DD-PBE0 on HSE06 geometries predicts that Ca on Ga's site next to a vacancy of N in wurtzite GaN (space group P63mc) (charge +1, spin 1/2, about Cs symmetry, nucleus: Ga with 3 N at 1.88 to 1.90 Å, with the most spin, mean of 2 alike) (remark: the isotropic part lacks core polarization) has an isotropic ⁶⁹Ga hyperfine coupling a of 108 MHz and an axial ⁶⁹Ga hyperfine coupling b (A∥ = a + 2b) of 34.7 MHz.